DFT results

At the r2SCAN+rVV10 level, Ca3CuSi2 (space group Pnma) shows a total magnetic moment per atom of 0.00 Bohr magnetons per atom.
At the r2SCAN+rVV10 level, the La₃Ni₄Al₇(20-1) surface (space group C2/m) (spin-restricted) shows a surface formation energy of 1.38 J m-2.
At the DFT (r2SCAN) level, the Ba₄Sn₁₁OsO₁₆(001) surface (space group P1) (remark: may be polar) shows a surface formation energy of 0.40 J m-2.
According to DFT (r2SCAN), Ni₂ZnSi (space group Fm-3m) has a shear modulus of 54 GPa and an elastic modulus (E) of 148 GPa.
According to DFT (r2SCAN), SrTi₇Co₁₆Ge₈ (space group Fm-3m) has a total magnetic moment per atom of 0.44 Bohr magnetons per atom.
At the DFT (r2SCAN) level, the Mo₂Fe₃Si(11-20) surface (space group P6₃/mmc) shows a surface formation energy of 2.75 J m-2.
At the DFT (r2SCAN) level, WIr₂Zn (space group Pmm2) shows a bulk modulus B of 286 GPa.
According to DFT (r2SCAN), RbV₃O₈ (space group P2₁/m) has a mass density of 3.66 g/cc, an E_hull (compound itself excluded from the hull) of -9 meV per atom and a cohesive energy per atom of 5.65 eV atom⁻¹.
At the r2SCAN+rVV10 level, CuIrF₆ (space group R-3) shows a mass density of 6.54 g/cc, an E_hull (compound itself excluded from the hull) of -59 meV per atom and a cohesive energy per atom of 3.85 eV atom⁻¹.
According to r2SCAN+rVV10, La₁₆Pd₁₅AuSb₃₂ (space group I-42m) has a mass density of 8.01 g/cc, an E_hull (compound itself excluded from the hull) of 14 meV per atom, a cohesive energy per atom of 4.54 eV atom⁻¹ and a total DOS at the Fermi energy of 0.61 per eV per atom.
At the r2SCANh level, BaPdS₂ (space group Cmcm) shows a calculated minimum direct band gap of 1.14 eV, a calculated band gap with SOC of 1.13 eV and a mass density of 4.95 g/cc.
At the DFT (r2SCAN) level, the Nb₃Mo₂Ru(210) surface (space group P4/mmm) shows a work function Φ of 3.90 eV.
According to the study of doping limits (r2SCAN, against HSE06's band edges), Ca2Ti3O8 (space group C2/m) has an n-type doping limit (E_CBM − E_F) of -0.324 eV and a p-type dopability limit above the valence band edge of 1.75 eV.
According to DFT (r2SCAN), the Fe₅GaAl₄(001) surface (space group P4/mmm) (remark: on (001), next to Ga) has an activation barrier E_a for H₂O(ads) dissociation calculated with the r2SCAN functional of 0.77 eV, a H₂O dissociation barrier starting from the gas-phase molecule at the r2SCAN level of 0.48 eV, a final-state energy for H₂O dissociation onto adjacent sites (r2SCAN) of -0.25 eV and an E_TS for H₂O dissociation in r2SCAN of 0.482 eV.
At the DFT (r2SCAN) level, LiCd2GaS4 (space group Pmn21) shows a heat of formation of -1.00 eV atom⁻¹.
According to DFT (r2SCAN), Mg₂Rh₃In (space group P-3m1) has a heat of formation of -0.56 eV atom⁻¹.